First-principles data

With HSE, we obtain for interstitial H near the interface of pseudomorphic Al0.5Ga0.5N on GaN(0001) (6.3 Å into the Al0.5Ga0.5N from interface 1, the Ga face, (0001), of GaN against Al0.5Ga0.5N, bonded to 1 Ga + 1 N at charge +1, bonded to 2 Al + 1 Ga at charge -1) (remark: one site in one model; one charge is only metastable; the H stays a proton, with its electrons on the stack's own atoms; this method missed its lab check) a Fermi level position above the GaN VBM where the stable charge state changes between +1 and 0 of 3.68 eV, a thermodynamic transition level (+1/0), energy below the conduction band edge of GaN of -0.47 eV, a Fermi level position above the Al0.5Ga0.5N VBM where the stable charge state changes between +1 and 0 of 3.91 eV and a thermodynamic transition level (+1/0), energy below the conduction band edge of Al0.5Ga0.5N of 0.24 eV.